DFT results

HSE06 predicts that Co2CuAl3 in Cmmm has a density of states N(E) averaged over approximately E<sub>F</sub> ± 0.2 eV of 0.420 states/eV per atom. vdW-DF-cx gives Pd<sub>2</sub>InSn in P4/mmm, tetragonal (on the lattice of Pd2InAl) a density of states N(E) averaged over approximately E<sub>F</sub> ± 0.2 eV of 0.290 states/eV per atom. r2SCAN gives W2IrNi in Pmm2 a density of states N(E) averaged over approximately E<sub>F</sub> ± 0.2 eV of 0.617 states/eV per atom and a ⟨v<sub>F</sub>⟩ of 4.429 10⁵ m/s. r2SCAN gives SrCuGe in P6<sub>3</sub>/mmc, hexagonal a density of states N(E) averaged over approximately E<sub>F</sub> ± 0.2 eV of 0.732 states/eV per atom. PBEsol gives LaNi<sub>2</sub>Ge<sub>2</sub> in I4/mmm, tetragonal a density of states N(E) averaged over approximately E<sub>F</sub> ± 0.2 eV of 0.821 states/eV per atom, a Drude ħω_p (rms average over x, y and z) of 4.516 eV, a basal-plane Drude plasma energy ħω_p of 4.121 eV, a Drude plasma energy ħω_p along the c axis of 5.218 eV, a (ρλ)_avg over directions of 11.54 10⁻¹⁶ Ω m² and a ρ<sub>0λ</sub> within the basal plane of 12.79 10⁻¹⁶ Ω m². optB88-vdW predicts that Hf<sub>3</sub>Te<sub>2</sub> in I4/mmm, tetragonal has a density of states N(E) averaged over approximately E<sub>F</sub> ± 0.2 eV of 0.562 states/eV per atom. LDA predicts that MnFe<sub>2</sub>Pd<sub>3</sub> in P4/mmm, tetragonal (remark: not the ground state) has a density of states N(E) averaged over approximately E<sub>F</sub> ± 0.2 eV of 0.784 states/eV per atom, a spin polarization around the Fermi energy of -55.72 % and a largest local spin magnetic moment μ<sub>spin</sub> of 3.552 μ_B. PBEsol gives TiTa<sub>2</sub>Mo in Fm-3m, cubic (on the lattice of TiV2Mo) a density of states N(E) averaged over approximately E<sub>F</sub> ± 0.2 eV of 1.169 states/eV per atom, a ⟨v<sub>F</sub>⟩ of 5.605 10⁵ m/s, a Drude ħω_p (rms average over x, y and z) of 9.017 eV and a (ρλ)_avg over directions of 3.968 10⁻¹⁶ Ω m². MS2 gives WMoRh<sub>2</sub> in Cmmm, orthorhombic a density of states N(E) averaged over approximately E<sub>F</sub> ± 0.2 eV of 0.534 states/eV per atom. vdW-DF-C09 gives ZrPdAl in P63/mmc a density of states N(E) averaged over approximately E<sub>F</sub> ± 0.2 eV of 0.485 states/eV per atom. AM05 predicts that NaRbAu<sub>2</sub> in P4/mmm, tetragonal has a density of states N(E) averaged over approximately E<sub>F</sub> ± 0.2 eV of 0.128 states/eV per atom. TM predicts that VIr<sub>2</sub>Zn in P4/mmm, tetragonal has a density of states N(E) averaged over approximately E<sub>F</sub> ± 0.2 eV of 0.751 states/eV per atom and a ⟨v<sub>F</sub>⟩ of 4.944 10⁵ m/s. rSCAN predicts that Ta<sub>2</sub>HfC<sub>3</sub> in Immm, orthorhombic has a density of states N(E) averaged over approximately E<sub>F</sub> ± 0.2 eV of 0.262 states/eV per atom. r2SCAN predicts that Ni<sub>3</sub>Sb in I4/mmm, tetragonal has a density of states N(E) averaged over approximately E<sub>F</sub> ± 0.2 eV of 0.727 states/eV per atom, a ⟨v<sub>F</sub>⟩ of 4.069 10⁵ m/s, a Drude ħω_p (rms average over x, y and z) of 5.372 eV, a basal-plane Drude plasma energy ħω_p of 5.023 eV, a Drude plasma energy ħω_p along the c axis of 6.008 eV and a (ρλ)_avg over directions of 7.897 10⁻¹⁶ Ω m². PBEsol gives LuCuSi in P6<sub>3</sub>mc, hexagonal a density of states N(E) averaged over approximately E<sub>F</sub> ± 0.2 eV of 0.194 states/eV per atom, a G<sub>VRH</sub> of 73.69 GPa, a Hill Young's modulus E<sub>H</sub> of 181.0 GPa, a single-crystal elastic constant C11 of 234.0 GPa, a single-crystal elastic constant C12 of 73.42 GPa and a single-crystal elastic constant C13 of 75.52 GPa. OFR2 gives Sn<sub>7</sub>C in Pm, monoclinic (+5.4% shear strain between [001] and [010]) a density of states N(E) averaged over approximately E<sub>F</sub> ± 0.2 eV of 0.233 states/eV per atom. r2SCAN gives La<sub>2</sub>MnCoSi<sub>6</sub> in Amm2, orthorhombic (-2.25% biaxial strain in the (001) plane, other dimensions held) a density of states N(E) averaged over approximately E<sub>F</sub> ± 0.2 eV of 0.399 states/eV per atom, an energy difference ΔE with respect to the unstrained lattice of 15.00 meV per atom and a mean biaxial stress (tension positive) of -6.544 GPa. r2SCAN predicts that Sn<sub>3</sub>Ge<sub>5</sub> in P-4m2, tetragonal (+1.5% biaxial strain in the (110) plane) has a density of states N(E) averaged over approximately E<sub>F</sub> ± 0.2 eV of 0.035 states/eV per atom, an energy difference ΔE with respect to the unstrained lattice of 3.756 meV per atom and a mean biaxial stress (tension positive) of 1.451 GPa. LDA gives GeHf3C3Sn in Amm2 a density of states N(E) averaged over approximately E<sub>F</sub> ± 0.2 eV of 0.357 states/eV per atom. PBEsol gives Ni<sub>3</sub>Sn in I4/mmm, tetragonal a density of states N(E) averaged over approximately E<sub>F</sub> ± 0.2 eV of 0.641 states/eV per atom, a ⟨v<sub>F</sub>⟩ of 3.951 10⁵ m/s, a Drude ħω_p (rms average over x, y and z) of 5.083 eV, a basal-plane Drude plasma energy ħω_p of 4.333 eV, a Drude plasma energy ħω_p along the c axis of 6.321 eV and a (ρλ)_avg over directions of 9.285 10⁻¹⁶ Ω m². r2SCAN+rVV10 gives LiTcCl<sub>6</sub> in C2/m, monoclinic a density of states N(E) averaged over approximately E<sub>F</sub> ± 0.2 eV of 1.153 states/eV per atom, a G<sub>VRH</sub> of 11.50 GPa, a Hill Young's modulus E<sub>H</sub> of 29.08 GPa and an isotropic Poisson ratio (VRH) of 0.265. PBEsol predicts that MgScInSi in Pmmm, orthorhombic has a density of states N(E) averaged over approximately E<sub>F</sub> ± 0.2 eV of 0.481 states/eV per atom, a ⟨v<sub>F</sub>⟩ of 5.837 10⁵ m/s, a G<sub>VRH</sub> of 36.93 GPa, a Hill Young's modulus E<sub>H</sub> of 94.56 GPa, a Drude ħω_p (rms average over x, y and z) of 5.916 eV and a (ρλ)_avg over directions of 10.66 10⁻¹⁶ Ω m². r2SCAN-L gives Pd<sub>2</sub>InHf in P4/mmm, tetragonal (on the lattice of Pd2InAl) a density of states N(E) averaged over approximately E<sub>F</sub> ± 0.2 eV of 0.627 states/eV per atom and a ⟨v<sub>F</sub>⟩ of 4.876 10⁵ m/s. HSE06 gives LuScSe2 in P4/mmm a density of states N(E) averaged over approximately E<sub>F</sub> ± 0.2 eV of 0.465 states/eV per atom, a ⟨v<sub>F</sub>⟩ of 7.881 10⁵ m/s, a G<sub>VRH</sub> of 34.53 GPa, a Hill Young's modulus E<sub>H</sub> of 91.77 GPa, a single-crystal elastic constant C11 of 134.8 GPa and a single-crystal elastic constant C12 of 106.5 GPa. HSE06 predicts that HfV<sub>2</sub>N in P4/nmm, tetragonal has a density of states N(E) averaged over approximately E<sub>F</sub> ± 0.2 eV of 0.623 states/eV per atom. r2SCAN+rVV10 gives Ni<sub>3</sub>In in Pm-3m, cubic (-1.2% uniaxial strain along [001]) a density of states N(E) averaged over approximately E<sub>F</sub> ± 0.2 eV of 0.686 states/eV per atom, a ⟨v<sub>F</sub>⟩ of 2.953 10⁵ m/s, a spin polarization around the Fermi energy of -63.95 % and a largest local spin magnetic moment μ<sub>spin</sub> of 0.366 μ_B. r2SCAN gives Nb<sub>2</sub>MoRu<sub>4</sub>Rh in P4/mmm, tetragonal a density of states N(E) averaged over approximately E<sub>F</sub> ± 0.2 eV of 1.022 states/eV per atom. PBEsol gives VIr in Pmma, orthorhombic a density of states N(E) averaged over approximately E<sub>F</sub> ± 0.2 eV of 1.349 states/eV per atom and a ⟨v<sub>F</sub>⟩ of 2.850 10⁵ m/s. PBEsol gives AgCu<sub>7</sub> in P4/mmm, tetragonal a density of states N(E) averaged over approximately E<sub>F</sub> ± 0.2 eV of 0.295 states/eV per atom. HISS+SOC predicts that Ti2VZn in P4/mmm has a density of states N(E) averaged over approximately E<sub>F</sub> ± 0.2 eV of 0.674 states/eV per atom and a ⟨v<sub>F</sub>⟩ of 3.487 10⁵ m/s. BLYP gives La<sub>3</sub>In<sub>2</sub> in Immm, orthorhombic (remark: doubtful: it relaxed to a cell whose proportions differ from the given one's by over 8%) a density of states N(E) averaged over approximately E<sub>F</sub> ± 0.2 eV of 1.166 states/eV per atom, a G<sub>VRH</sub> of 15.20 GPa, a Hill Young's modulus E<sub>H</sub> of 40.04 GPa, an isotropic Poisson ratio (VRH) of 0.317, a v<sub>L</sub> (polycrystal) of 3.061 km/s and a shear sound speed (polycrystalline) of 1.584 km/s. LAK gives CaRu2SiGe in I4mm a density of states N(E) averaged over approximately E<sub>F</sub> ± 0.2 eV of 0.322 states/eV per atom.